Calculated properties

crystal, space group, case, functional, remark, result
Sc5SiTe4, I4/m, "Ni substituting for Si, 1 in 4", DFT (r2SCAN), -, lattice constant a 9.242 Å; unit-cell parameter c 5.786 Å; average nearest-neighbor distance at the 6-coordinate dopant site 2.508 Å; volume change per atom 0.197 %
Ba3CaMg, Cmcm, "neutral Mg vacancy, 30-atom cell, from the pure elements", hybrid DFT (HSE06), doubtful: it includes the strain energy of another functional's geometry, defect formation enthalpy ΔH_f 0.86 eV
Mg2GaAl2, P2/m, "(001) surface, 13.8 Å film", DFT (PBEsol), -, specific surface energy 1.07 J m⁻²
tetragonal NbHfAlO₆(100) surface, P4₂nm, 4.7 Å slab, hybrid DFT (HSE06), -, specific surface energy 1.07 J m⁻²
Y3Ir2NiAl3, P31m, "neutral Al interstitial, 27-atom cell, from the pure elements", DFT (PBEsol), -, defect formation enthalpy ΔH_f 2.26 eV
tetragonal GaRh₆V, P4/mmm, "neutral missing Rh atom (Va_Rh) (next to 2 Ga, 8 Rh and 2 V), supercell of 32 atoms", DFT (r2SCAN), -, "near-Fermi-level density of states (DOS, window half-width ≈ 0.4 eV) 0.880 states/eV per atom"
NiRu2Cu2Al5, Cm, -, hybrid DFT (HSE06), -, average volume per atom 14.1 Å³/atom
Co4Ni, Immm, "(001) surface, 6.1 Å film", hybrid DFT (HSE06), -, calculated band-gap energy 0.00 eV
orthorhombic GaCrMgS₄, Imma, "Br dopant on a S site (Br_S) (next to 1 Cr, 2 Ga and 1 Mg), 1 in every 16 substituted", HSEsol, doubtful, net spin magnetization integrated over the cell 13 μB
orthorhombic ordered Sn₀.₁₂₅Ge₀.₆₂₅Si₀.₂₅, Pmm2, "Pb dopant on a Sn site (Pb_Sn), 1 in every 4 substituted", DFT (r2SCAN), -, energy of substitution 0.58 eV
1T-TiSe₂, P3̄m1, "Ir dopant on a Ti site (Ir_Ti), 1 in every 9 substituted", TM, "doubtful: the average over energy may be far from the value at the Fermi level itself, and can even change the other way", "near-Fermi-level density of states (DOS, window half-width ≈ 0.4 eV) 0.257 states/eV per atom"
SnNi₂Y₂, -, "film with its surfaces parallel to the (010) planes, approx. thickness 11 Å, Pd instead of the outermost Ni", DFT (PBEsol), -, work function Φ 3.94 eV